First-principles data

PBE+D3(BJ) predicts that Nb2W2S5TeSe2 in Pm has a DOS near EF (about ±0.4 eV) of 0.341 states/eV per atom.

PBE predicts that In2Ir in Fddd ((010) biaxial strain, ε∥ = +1.6%, ε⊥ = 0) has a DOS near EF (about ±0.4 eV) of 0.561 states/eV per atom, an energy difference ΔE with respect to the unstrained lattice of 7.817 meV atom⁻¹ and a half-trace of the in-plane stress tensor (compression negative) of 3.679 GPa.

PBE gives MnCrB4 in Pmmm (in the unit cell of NbMnB4) a DOS near EF (about ±0.4 eV) of 0.515 states/eV per atom, a spin polarisation near the Fermi level of 10.49 % and a maximum spin magnetic moment on a single atom of 2.342 μ_B.

PBEsol gives Ni3La in R-3m (uniaxial strain ∥ [1-100]: -1%) (remark: doubtful) a DOS near EF (about ±0.4 eV) of 0.817 states/eV per atom.

optB88-vdW gives Nb3HfO8 in Pmmm a DOS near EF (about ±0.4 eV) of 0.454 states/eV per atom.

LDA predicts that Ir4PtRuSi6 in I-42m has a DOS near EF (about ±0.4 eV) of 0.532 states/eV per atom.

r2SCAN predicts that Hf4S3SeTe4 in P3m1 has a DOS near EF (about ±0.4 eV) of 0.150 states/eV per atom.

RPBE predicts that SnSi2 in Cm (remark: doubtful) has a DOS near EF (about ±0.4 eV) of 0.092 states/eV per atom.